| Crystal | Symmetry | Method | Result |
|---|---|---|---|
| K2CdSn | Cmcm | r2SCAN shifted to the HSE06 gap | refractive index at 589 nm (along a) 2.47; refractive index at 589 nm (along b) 5.11; refractive index at 589 nm (along c) 4.46 |
| ScMoO4 | Pbcn | r2SCAN+U shifted to the HSE06 gap | refractive index at 589 nm (along a) 2.61; refractive index at 589 nm (along b) 2.59; refractive index at 589 nm (along c) 2.61 |
| V2SiO4 | Pnma | r2SCAN+U shifted to the HSE06 gap | refractive index at 589 nm (along a) 1.89; refractive index at 589 nm (along b) 1.93; refractive index at 589 nm (along c) 1.92 |
| SrMg2Bi2 | C2/m | r2SCAN shifted to the HSE06 gap+SOC | refractive index at 589 nm (at 6° from c) 4.36; refractive index at 589 nm (along b) 4.16; refractive index at 589 nm (nearly perpendicular to the bc plane) 5.04 |
| Sr4AsPBr2 | P2/m | r2SCAN+rVV10 shifted to the HSE06 gap | refractive index at 589 nm (perpendicular to the ab plane) 2.50; refractive index at 589 nm (along a) 2.63; refractive index at 589 nm (along b) 2.66 |
| Cs2CdFe3F12 | C2/m | r2SCAN+U shifted to the HSE06 gap | refractive index at 589 nm (nearly perpendicular to the ab plane) 1.56; refractive index at 589 nm (at 7° from b) 1.57; refractive index at 589 nm (at 6° from a) 1.62 |
| MnHfO3 | R-3 | r2SCAN+U shifted to the HSE06 gap | refractive index at 589 nm (across c) 2.07; refractive index at 589 nm (along c) 2.00 |
| Na2HfSi2O7 | P-1 | r2SCAN shifted to the HSE06 gap | refractive index at 589 nm (at 25° from b) 1.66; refractive index at 589 nm (at 19° from c) 1.67; refractive index at 589 nm (at 31° from a) 1.69 |